Computed values

[r2SCAN+rVV10] Fr2Rb3H5 (space group C2/m): ΔE_hull = 21 meV atom⁻¹, mass per unit volume = 4.02 g/cm3, DFT+SOC formation energy = -0.239 eV/atom